Calculated properties

r²SCAN gives a neutral Au vacancy (next to 4 Ag and 8 Au) in AgAu4Ni (P4/mmm) (vs. pure elements, 24 atoms/cell) a formation energy of 0.68 eV. DFT-LDA predicts that neutral Ti on the Mn site in Mn2TiS6 (P-3m1) (vs. pure elements, 36 atoms/cell) (remark: doubtful: it includes the strain energy of another functional's geometry) has a formation energy of -2.22 eV. r²SCAN predicts that a neutral O vacancy (2-fold site) in a sheet of Mo2HfO8 (vs. pure elements, 33 atoms/cell) has a formation energy of 5.42 eV. r²SCAN predicts that a neutral O vacancy (next to 2 In and 1 Tl) in InTlK2O4 (P2/m) (vs. pure elements, 32 atoms/cell) has a formation energy of 3.46 eV. GGA-PBEsol predicts that neutral Au on the Si site in AuLaSi (P6_3mc) (vs. pure elements, 24 atoms/cell) has a formation energy of 0.63 eV. r²SCAN gives a neutral Ge vacancy (site 2 of 3) in Sn4Ge3Si5 (Pmm2) (vs. pure elements, 24 atoms/cell) a formation energy of 1.42 eV. DFT-LDA gives a neutral H vacancy (site 1 of 2) in GeSH2 (Cm) (vs. pure elements, 36 atoms/cell) (remark: doubtful: it includes the strain energy of another functional's geometry) a formation energy of 1.06 eV. WC predicts that neutral As on the Sb site in In4As3Sb (I-42m) (vs. pure elements, 32 atoms/cell) (remark: doubtful: it includes the strain energy of another functional's geometry) has a formation energy of -0.28 eV. GGA-PBEsol predicts that a neutral Si vacancy in Ni7Si (Fm-3m) (Ni-rich limit, 32-atom supercell) has a formation energy of 1.71 eV. r2SCAN+rVV10 gives a neutral F vacancy (site 4 of 4) in Ge2OF4 (Cc) (28-atom cell, from the pure elements) a formation energy of 4.39 eV. r2SCAN+rVV10 gives a neutral Ni vacancy (site 1 of 3) in Ni2RhTa (Amm2) (vs. pure elements, 32 atoms/cell) a formation energy of 2.12 eV. r²SCAN predicts that a neutral Th vacancy in ThBaP2O8 (C2/c) (vs. pure elements, 48 atoms/cell) has a formation energy of 19.90 eV. HSE predicts that a neutral Co vacancy in Co4HfSc (F-43m) (vs. pure elements, 24 atoms/cell) (remark: doubtful: it includes the strain energy of another functional's geometry) has a formation energy of -8.74 eV. LAK predicts that the neutral O self-interstitial in calcite-type NiCO3 (vs. pure elements, 40 atoms/cell) (remark: not the ground state; doubtful: it includes the strain energy of another functional's geometry) has a formation energy of 3.92 eV. HSE predicts that the neutral H self-interstitial in Ba2SeH2 (P-3m1) (vs. pure elements, 30 atoms/cell) (remark: doubtful: it includes the strain energy of another functional's geometry) has a formation energy of 2.30 eV. GGA-PBEsol gives a neutral Zn vacancy (site 3 of 3) in Sr5Zn6 (Cmmm) (33-atom cell, Sr-rich) a formation energy of 0.44 eV. r2SCAN+SOC gives a neutral interstitial C atom in Cu3Pt2 (C2/m) (Cu-rich limit, 30-atom supercell) (remark: doubtful: it includes the strain energy of another functional's geometry) a formation energy of 2.26 eV. optB86b-vdW gives neutral Ag on the Se site in AgPd2Se4 (Fd-3m) (vs. pure elements, 56 atoms/cell) (remark: doubtful: it includes the strain energy of another functional's geometry) a formation energy of 1.28 eV. r²SCAN predicts that a neutral Ir vacancy (site 1 of 4) in Ir9ZrSc2 (P4/mmm) (vs. pure elements, 24 atoms/cell) has a formation energy of 2.41 eV. PET-OMAD-S (machine-learned potential) predicts that neutral Se on the Pb site in Cd3PbSSe3 (Pmm2) (vs. pure elements, 32 atoms/cell) has a formation energy of 1.19 eV. MACE-MPA-0 (machine-learned potential) gives the neutral O self-interstitial in HfBa6O8 (Fm-3m) (vs. pure elements, 30 atoms/cell) a formation energy of -0.64 eV. GGA-PBEsol predicts that a neutral N vacancy (site 4 of 4) in W3V2CN4 (P3m1) (vs. pure elements, 40 atoms/cell) has a formation energy of 1.97 eV. vdW-DF2 predicts that a neutral Hf vacancy in V2Zr2HfN5 (R-3m) (vs. pure elements, 40 atoms/cell) (remark: doubtful: it includes the strain energy of another functional's geometry) has a formation energy of 0.89 eV. TM predicts that a neutral Cd vacancy (site 6 of 6) in ZnCd3S4 (Pm) (vs. pure elements, 32 atoms/cell) (remark: doubtful: it includes the strain energy of another functional's geometry) has a formation energy of 3.79 eV. GGA-PBEsol predicts that a neutral N vacancy in Ti2PdN (R-3m) (28-atom cell, from the pure elements) has a formation energy of 4.57 eV. MACE-MPA-0 (machine-learned potential) gives neutral Rh on the Cr site in RhFe4Cr (F-43m) (vs. pure elements, 24 atoms/cell) a formation energy of -0.09 eV. DFT-LDA gives a neutral Na vacancy in CsNa2As (Pmmn) (32-atom cell, from the pure elements) (remark: doubtful: it includes the strain energy of another functional's geometry) a formation energy of 1.12 eV. r2SCAN+rVV10+SOC gives a neutral Mg vacancy (4-fold site) in CaMg2AsSb (P3m1) (45-atom cell, from the pure elements) (remark: doubtful) a formation energy of 2.68 eV. PET-OMat-S (machine-learned potential) predicts that a neutral Zn vacancy (4-fold site) in Sr2Pd4Zn3Al (P-4m2) (30-atom cell, from the pure elements) has a formation energy of 1.16 eV. r2SCAN+SOC predicts that a neutral La vacancy (site 2 of 2) in La6CuSe5 (C2/m) (36-atom cell, from the pure elements) (remark: doubtful: it includes the strain energy of another functional's geometry) has a formation energy of 2.72 eV. GGA-PBEsol gives a neutral Te vacancy (site 2 of 7) in Zn8SeTe7 (P3m1) (48-atom cell, from the pure elements) a formation energy of 3.07 eV. HSE predicts that the neutral S self-interstitial in MnIn3Mg2S8 (R-3m) (vs. pure elements, 28 atoms/cell) (remark: doubtful: it includes the strain energy of another functional's geometry) has a formation energy of 1.06 eV.